Computed values

Crystal  Case  Functional  Remark  Defect-induced band-edge shift in cation plane 7 (referenced to EF) [eV]  Defect-induced band-edge shift in cation plane 8 (referenced to EF) [eV]
short-circuited NiSi₂(111)/Al₀.₆₇Sc₀.₃₃N(0001)/NiSi₂(111) capacitor with a wurtzite film and Si-terminated electrodes  8 cation planes thick, ordered alloy with zigzag chains of the rarer cation, fluorite-type NiSi2 strained to fit the film, abrupt single-domain model, polarized from bottom to top, with one N vacancy in the outermost layer at the bottom interface, one per 83 Å², neutral cell, planes counted from the interface that the polarization points away from  r2SCAN+rVV10  not checked against measurements  0.01  0.01
ferroelectric o-phase (Pca21) Hf₀.₅Zr₀.₅O₂ (001) layer between two grounded Mo (110) contacts  8 cation planes thick, ordered alloy, bcc Mo strained to fit the film, abrupt single-domain model, polarization counted from cubic fluorite, polarized from bottom to top, with one O vacancy between cation planes 5 and 6 from the bottom, on a site that is threefold in the bulk, one per 79 Å², neutral cell, planes counted from the interface that the polarization points away from  r2SCAN+rVV10  not checked against measurements; the defect is spread over several sites  -0.45  -0.07
ferroelectric o-phase (Pca21) Hf₀.₅Zr₀.₅O₂ (001) layer between two grounded Ir (110) contacts  8 cation planes thick, ordered alloy, fcc Ir strained to fit the film, abrupt single-domain model, polarization counted from cubic fluorite, polarized from bottom to top, with one O vacancy in the outermost layer at the bottom interface, one per 79 Å², neutral cell, planes counted from the interface that the polarization points away from  r2SCAN+rVV10  not checked against measurements  -0.02  0.00